Calculated properties

At the DFT-PBEsol level, a neutral Ga-on-La antisite defect (6-fold site) in tetragonal La5Ga2Sn in No. 140 (32-atom host supercell) shows a density of states within about 0.4 eV of the Fermi level of 1.006 states/eV per atom.

According to DFT (LDA), Zn substituting for Al (4-fold site) in tetragonal La2Pt4Al3Sn in No. 115 (doped with 6.67% zinc) has a density of states within about 0.4 eV of the Fermi level of 0.604 states/eV per atom.

At the DFT-HSE06 level, tetragonal Ca5Mg4Al in No. 123 shows a density of states within about 0.4 eV of the Fermi level of 0.613 states/eV per atom.

According to r2SCAN+rVV10, TiMo3Se8 in Pmm2 has a density of states within about 0.4 eV of the Fermi level of 0.323 states/eV per atom.

At the HSE12s level, a neutral Pt vacancy in rhombohedral PtCu6 in No. 166 (28-atom host supercell) shows a density of states within about 0.4 eV of the Fermi level of 0.215 states/eV per atom.

At the DFT-r2SCAN level, Hf substituting for Nb in cubic perovskite BaNbO3 in No. 221 (site fraction 1/8) shows a density of states within about 0.4 eV of the Fermi level of 0.273 states/eV per atom.

According to DFT-PBEsol, a neutral Ag vacancy in hexagonal Y3Pd3Ag2 in No. 193 (32-atom host supercell) has a density of states within about 0.4 eV of the Fermi level of 0.613 states/eV per atom.

According to TM, Au substituting for Pd in tetragonal PdCuIn4 in No. 97 (doped with 25% gold) has a density of states within about 0.4 eV of the Fermi level of 0.377 states/eV per atom.

At the DFT-r2SCAN level, tetragonal V2Mn4GeSi in No. 123 (remark: doubtful) shows a density of states within about 0.4 eV of the Fermi level of 0.468 states/eV per atom, a spin polarisation near the Fermi level of -93.45 % and a largest spin moment on one atom of 0.889 μB.

According to DFT-HSE06, Mg3ZrAu2 in Pmc21 has a density of states within about 0.4 eV of the Fermi level of 0.417 states/eV per atom.

At the HSEsol level, trigonal Ca6Pd2Ge in No. 157 shows a density of states within about 0.4 eV of the Fermi level of 0.464 states/eV per atom.

At the DFT-r2SCAN level, the neutral C interstitial in orthorhombic Hf3Co4Ge4 in No. 71 (33-atom host supercell) shows a density of states within about 0.4 eV of the Fermi level of 0.570 states/eV per atom.

According to DFT-PBEsol, F substituting for O (4-fold site) in cubic Mn2Sb2O7 in No. 227 (site fraction 1/28) (remark: not the ground state; doubtful: the moment doesn't fit the electron count, so bands are partly filled on this k-mesh) has a density of states within about 0.4 eV of the Fermi level of 0.045 states/eV per atom, a spin polarisation near the Fermi level of -3.75 %, a net spin moment of the cell of 39.99 μB and a largest spin moment on one atom of 4.353 μB.

According to DFT-PBEsol, monoclinic Pd5Ag2 in No. 15 has a density of states within about 0.4 eV of the Fermi level of 1.324 states/eV per atom, a shear modulus (Hill average) of 46.91 GPa, a Young's modulus (Hill average) of 129.2 GPa, a Poisson's ratio (Hill average) of 0.377, a longitudinal speed of sound in a polycrystal of 4.497 km/s and a transverse speed of sound in a polycrystal of 2.002 km/s.

According to DFT-HSE06, a neutral N vacancy in hexagonal Zr2ZnN in No. 194 (32-atom host supercell) has a density of states within about 0.4 eV of the Fermi level of 0.372 states/eV per atom.

At the HSE12s level, Bi substituting for Mo (site 2 of 2) in orthorhombic TiMo2TaSe8 in No. 25 (site fraction 1/8) shows a density of states within about 0.4 eV of the Fermi level of 0.296 states/eV per atom.